Calculated properties

formula, space group, case, theory, remark, result
In2AsP, P-4m2, Cr_In defect, r2SCAN+rVV10 with HSE06 band edges, -, trap level Et − Ev (+/0) 0.23 eV; trap depth Ec − Et (+/0) 0.66 eV
zircon-type ZrSiO4, I41/amd, "Mn_i migration, neutral, unpaired electrons: 3", DFT-HSE06, -, migration energy along [0 0 1] 0.20 eV
(1 0 0)-oriented InLaO surface, P4/nmm, "outermost layer InLaO, subsurface InLaO", DFT-r2SCAN, -, average surface stress (fxx + fyy)/2 (positive in tension) -1.0 N/m
(1 -1 0)-oriented SnMgF4 surface, P-1, "outermost layer half a layer of Sn2F2, subsurface F", DFT-r2SCAN, -, calculated surface bandgap Eg 4.05 eV
Ti0.75Zr0.25O2, Pbca, random-alloy phase, DFT-r2SCAN, -, mean nearest-neighbour Ti–O distance 1.97 Å; mean nearest-neighbour Zr–O distance 2.08 Å
Gd2S3-type yttrium sesquioxide, Pnma, H_i defect, DFT-HSE06, -, trap level Et − Ev (+/-) 3.30 eV; trap depth Ec − Et (+/-) 0.97 eV
Al3InN4, Cm, "C_N defect, site 2a at 0.69 0 0.69", DFT-HSE06, -, trap level Et − Ev (+/0) 0.25 eV; trap depth Ec − Et (+/0) 3.26 eV; trap level Et − Ev (0/-) 1.09 eV; trap depth Ec − Et (0/-) 2.42 eV
InCuSrS3, P21/m, "N_S defect, site 2e at 0.56 0.25 0.84, in the growth that favours it most", r2SCAN with HSE06 band edges, further charges may be stable, defect formation energy of the +1 charge state for EF at the valence band edge 4.01 eV; defect formation energy of the -1 charge state for EF at the valence band edge 3.37 eV
ZnZr2, I4/mmm, "neutral V_Zn defect, Zn-rich", DFT-r2SCAN, -, defect formation energy 1.39 eV
MgCu2SiSe4, Pmn21, "Cu_i migration, ion charge: 1, path: the easiest", r2SCAN on a learned potential's paths, -, E_mig 0.22 eV
(01-12)-oriented PtBa4O6 surface, R-3c, "outermost layer half a layer of Ba, subsurface O, from the bulk band edges", DFT-HSE06, "The ionisation energy lies outside the usual range, so it may be wrong", ionization potential (IP) 1.68 eV
Ho3TbS6, P21/m, H_i defect, DD-RSH-CAM, 4f levels left out, trap level Et − Ev (+/-) 1.76 eV; trap depth Ec − Et (+/-) 0.43 eV
(10-12)-oriented CuBaSb surface, P63/mmc, "outermost layer CuSb, subsurface 2 Ba", r2SCAN+rVV10, -, average surface stress (fxx + fyy)/2 (positive in tension) 0.1 N/m
silver(I) tellurite, C2/m, -, r2SCAN+rVV10, -, NN Te–O separation 1.87 Å; NN Ag–O separation 2.33 Å
Al2CuAgS4, I-42m, "H_i defect, in the growth that favours it most", r2SCAN with HSE06 band edges, -, ΔHf (EF = E_VBM + Eg/2) 1.91 eV
CdSn0.25Ge0.75As2, I-42d, random-alloy phase, r2SCAN+rVV10, -, ΔHf -0.14 eV per atom
(10-10)-oriented Zn2LaBaGe2 surface, P-3m1, "outermost layer ZnGe, subsurface BaLa", DFT-r2SCAN, -, electron work function 4.18 eV
(0 1 0)-oriented VBiCaO5 surface, Pbca, "outermost layer Bi, subsurface O", DFT-r2SCAN, -, specific surface energy 0.86 J/m2
(1 1 1)-oriented In8Ca19N7 surface, Fm-3m, "outermost layer Ca6In3, subsurface 3 N", DFT-r2SCAN, -, electron work function 3.09 eV
Cd2Mg2TeSe3, C2, Ni_Mg defect, r2SCAN+rVV10 with HSE06 band edges, -, ZPL energy for electron capture by the +1 charge state 1.95 eV; relaxation energy for electron capture in charge state +1 0.24 eV; average phonon energy ⟨ħω⟩ for electron trapping at a defect of charge +1 23 meV; lower bound on the HR factor for electron capture at charge +1 10.6; classical CC-diagram barrier to nonradiative electron trapping by a defect of charge +1 3.01 eV; luminescence band maximum for radiative capture of an electron by the defect with charge +1 1.71 eV
BaAsF7, P-1, "F_i defect, in the growth that favours it most", r2SCAN with HSE06 band edges, -, defect formation energy of the +1 charge state for EF at the valence band edge 0.80 eV; defect formation energy of the 0 charge state for EF at the valence band edge 2.14 eV; defect formation energy of the -1 charge state for EF at the valence band edge 4.33 eV
SmAu3Al7, R-3c, "(10-11) surface, ending in Al over AuAl and Sm", DFT-r2SCAN, -, electron work function 4.11 eV
(1 0 1)-oriented In2GeTe surface, I-42d, "outermost layer half a layer of Te, subsurface In, from the bulk band edges", DFT-HSE06, -, ionization potential (IP) 5.28 eV
EuAg5, P6/mmm, "(10-10) surface, ending in Ag over 2 Ag", DFT-r2SCAN, -, electron work function 4.13 eV